crystal; case; functional; remark; result
hydroxylated monoclinic ZrO2(-111), with 4.5 bridging OH per nm²; "surface Zr atom (bonded to 6 O, and to O of the adsorbate; 1.5 Å below the adsorbate-free surface's top heavy atom) beside intact adsorbed tBuCOOH, coverage 0.75 per nm²"; r2SCAN on r2SCAN+rVV10 geometries; at best metastable, as a reacted form is lower; "net Bader charge of the zirconium atom in the ground state 2.68 e; QTAIM charge of Zr in the presence of the core hole, including the hole's charge 2.75 e"
(111) surface of TiN with a full NH overlayer where the next nitrogen layer would lie; "Zr atom (in Cl3Zr; bonded to 3 Cl, and to 3 N of the surface) of the adsorbed product of the step N-H* + ZrCl4 → N-ZrCl3* + HCl, areal coverage of 1.08 per square nanometer"; r2SCAN on r2SCAN+rVV10 geometries; "an idealized termination; the product may have lower forms"; "net Bader charge of the zirconium atom in the ground state 2.40 e; QTAIM charge of Zr in the presence of the core hole, including the hole's charge 2.20 e; Bader electrons gained by the adsorbate upon core-hole creation (overestimates the charge transfer) 1.01"